Simulation summary

formula; space group; method; remark; energy of mixing from BaSr3Zr2Ti2O12 and BaCa3Zr2Ti2O12 in the R3m structure [meV/atom]
BaSrCa2Zr2Ti2O12; R3m; LAK; doubtful: it includes the strain energy of another functional's geometry; 3.665